DFT results

Compound; Space group; Case; Functional; Computed min. direct gap [eV]
hexagonal CsBaCO3F; P-6m2; -; vdW-DF2; 3.629
rhombohedral Mg2Zn3S4Se; R3m; -; HSE06; 2.999
trigonal HfSn3S3Se5; P3m1; +1.5% uniaxial strain parallel to [11-20]; HSEsol; 1.483
triclinic Hg2InAlF4; P1; -; HISS; 0.839